Computed values

formula & space group & case & method & remark & result \\
\hline
cubic InVF$_{3}$ & Pm$\bar{3}$m & -3% biaxial strain in the (111) plane & PBEsol & - & mean atomic volume 14.0 Å^3/atom \\
cubic SnSc$_{3}$O & Pm$\bar{3}$m & - & HLE17 & - & calculated energy band gap 0.00 eV \\
rhombohedral CdLi$_{4}$N$_{2}$ & R$\bar{3}$m & - & AFQMC & - & cohesive energy (E$_{coh}$) 2.815 eV/atom \\
tetragonal NiCo$_{2}$Ta & P4/mmm & on the lattice of TaRh2Ni & PET-OMat-S (machine-learned potential) & without LO-TO splitting & highest-frequency Γ mode without LO–TO splitting 179 1/cm \\
Zr3C & R-3c & - & r2SCAN & - & formation energy from the elements -0.49 eV/atom \\
Na2CdSiSe4 & I-42m & - & PBEsol & - & formation energy from the elements -0.76 eV/atom \\
monoclinic ClBr & P2$_{1}$/c & - & HSE06+D3 & - & calculated energy band gap 3.18 eV \\
orthorhombic Al$_{2}$GaYN$_{4}$ & Pmm2 & +2.4% uniaxial strain along [010] & r2SCAN+D3(BJ)-ATM & - & lowest q = 0 optical phonon frequency ν$_{opt}$ (minus sign if imaginary) 137.1 1/cm; ⟨ε$_{∞}$⟩ 5.427; mean long-wavelength refractive index 2.330 \\